DFT results

r2SCAN+SOC predicts that GaCdF6 (space group #148) has an E_form of -2.3 eV per atom.
rVV10 predicts that Ga3AlTeSe2S (space group #6) has an E_form of -0.6 eV per atom.
LAK predicts that Hf4N4At3Br (space group Fmm2) (remark: doubtful: it includes the strain energy of another functional's geometry) has an E_form of -1.7 eV per atom.
MACE-MPA-0 (machine-learned potential) predicts that SnPd2Nb (space group #225) has an E_form of -0.3 eV per atom.
WC predicts that IrTiAs (space group #189) (remark: doubtful: it includes the strain energy of another functional's geometry) has an E_form of -0.7 eV per atom.
r2SCAN-L gives Mg6SSe2Te3 (space group Pm) (remark: doubtful: it includes the strain energy of another functional's geometry) an E_form of -1.2 eV per atom.
PBEsol gives VZr3Hf2N6 (space group #189) an E_form of -1.7 eV per atom.
r2SCAN predicts that CoCu3 (space group #166) has an E_form of 0.1 eV per atom.
WC gives InAgLaMg (space group #216) an E_form of -0.4 eV per atom.
RPA@r2SCAN predicts that TeAsCl (space group #156) has an E_form of -0.3 eV per atom.
r2SCAN gives CaMgTe2 (space group #123) an E_form of -1.4 eV per atom.
MS-PBEl predicts that ZnHf4O2S (space group #187) (remark: doubtful: it includes the strain energy of another functional's geometry) has an E_form of -1.3 eV per atom.
BEEF-vdW gives Zn2Sr (space group #191) an E_form of -0.3 eV per atom.
r2SCAN+D3(BJ)-ATM gives SrBaSb2O4Cl2 (space group #38) an E_form of -2.4 eV per atom.
SCAN+rVV10 gives AlGaAs2 (space group #10) (remark: doubtful: it includes the strain energy of another functional's geometry) an E_form of -0.3 eV per atom.
PET-OMAD-S (machine-learned potential) predicts that Al2MgGeN4 (space group #121) has an E_form of -1.1 eV per atom.
TPSS predicts that Cd2Au2Ba3As4 (space group #164) (remark: doubtful: it includes the strain energy of another functional's geometry) has an E_form of -0.8 eV per atom.
OFR2 predicts that NiAgYGe2 (space group #119) (remark: doubtful: it includes the strain energy of another functional's geometry) has an E_form of -0.5 eV per atom.
optB88-vdW predicts that Nb3TaAs4P4 (space group #1) (remark: doubtful: it includes the strain energy of another functional's geometry) has an E_form of -0.6 eV per atom.
PET-OMat-S (machine-learned potential) predicts that SnPt2Ti2Si (space group #160) has an E_form of -0.9 eV per atom.
r2SCAN predicts that Zn3Be2Se5 (space group #160) has an E_form of -0.8 eV per atom.
HSE06 gives Ga4InSb5 (space group #119) an E_form of -0.2 eV per atom.
HSE06 gives Cu2Sc2Sr3O5Se2 (space group #139) an E_form of -2.5 eV per atom.
LDA gives Sc2SSe2 (space group #71) an E_form of -1.9 eV per atom.
BEEF-vdW predicts that Al4Zr5Hf3 (space group #8) has an E_form of -0.2 eV per atom.
MACE-MPA-0 (machine-learned potential) gives HgCd2MgTe4 (space group #111) an E_form of -0.5 eV per atom.
MS2 predicts that AlLiS2 (space group #122) (remark: doubtful: it includes the strain energy of another functional's geometry) has an E_form of -1.4 eV per atom.
MS2 predicts that Ga2TeS (space group #12) (remark: doubtful: it includes the strain energy of another functional's geometry) has an E_form of -0.5 eV per atom.
PBEsol gives La2KF7 (space group #65) an E_form of -3.8 eV per atom.
PET-OMat-S (machine-learned potential) gives CuGeBi (space group #216) an E_form of 0.2 eV per atom.
vdW-DF2 predicts that Sn2Zr (space group #140) has an E_form of -0.1 eV per atom.
r2SCAN-L gives Ru2YP2 (space group #139) an E_form of -1.0 eV per atom.